Task: estimate the WC result for the (110) surface of CsPdCl3 (Ibam) (8.3 Å film).
Answer: theoretical band gap 1.23 eV

Task: estimate the DFT-r2SCAN result for the (100) surface of V10Mo (C2/m) (15.9 Å film).
Answer: surface energy 2.88 J/m²

Task: estimate the DFT-r2SCAN result for Pu2Rh2In (P4/mbm).
Answer: net magnetic moment 2.01 μB per atom

Task: estimate the rev-vdW-DF2 result for I2Sr2Te (No. 12).
Answer: volume 41.7 Å³ per atom

Task: estimate the DFT-PBEsol result for the (001) surface plane of barium magnesium oxide Ba2MgO3 (No. 15) (18.7 Å film).
Answer: electron affinity 1.44 eV

Task: estimate the r2SCAN+D4 result for AlAs3In5N3 (No. 8).
Answer: density of states within about 0.4 eV of the Fermi level 0.047 states/eV per atom

Task: estimate the SCAN result for ordered HgSe0.2Te0.8 (No. 82).
Answer: theoretical band gap 0.00 eV

Task: estimate the r2SCAN+rVV10 result for oxygen on the chlorine site (OCl) (next to 1 Mg and 2 Mn) in a sheet of magnesium manganese chloride Mg2MnCl6 (1 in 18).
Answer: substitution energy 0.45 eV

Task: estimate the DFT-PBEsol result for neutral antisite silver on the yttrium sublattice (AgY) in YScAgCu intermetallic (No. 99) (32-atom cell).
Answer: density of states within about 0.4 eV of the Fermi level 0.791 states/eV per atom

Task: estimate the DFT-r2SCAN result for gallium on the aluminum site (Ga_{Al}) in VAl12 intermetallic (No. 204) (1 in 24).
Answer: density of states within about 0.4 eV of the Fermi level 0.496 states/eV per atom

Q: What does DFT (LDA) give for a neutral helium interstitial (He_{i}) in lithium vanadium fluoride LiVF6 (No. 12) (32-atom cell, from the pure elements) (remark: doubtful: it includes the strain energy of another functional's geometry)?
A: The formation energy is 0.01 eV.

Q: What does DFT-PBEsol give for a (010) film of La5FeAg2 (about 12 Å thick (on the ordered crystal's own axes), with Y for the outermost La)?
A: The height between the outermost atoms is 10.45 Å.

Task: estimate the DFT-PBEsol result for niobium on the zirconium site (NbZr) in calcium yttrium zirconium phosphide CaY2ZrP4 (No. 10) (1 in 4).
Answer: substitution energy 1.54 eV

Q: What does PET-MAD-S 1.6 (machine-learned potential) give for Ge5PbRh8Si2 (No. 1) (middle pair) (remark: doubtful: the cells may differ in a second way, such as a distortion that only some of them made, so their differences needn't come from the stated change)?
A: The interaction energy of the pair (negative for attraction) is 0.241 eV.

Q: What does DD-PBE0 give for the magnesium cadmium zinc oxide Mg2CdZnO4 (No. 115)?
A: The theoretical widest gap near the Fermi level is 3.800 eV and the theoretical gap between filled and empty levels is 3.800 eV.

Task: estimate the DFT-r2SCAN result for the (110) surface plane of titanium iron nitride Ti3FeN (No. 63) (8.6 Å film).
Answer: density of states within about 0.2 eV of the Fermi level 0.754 states/eV per atom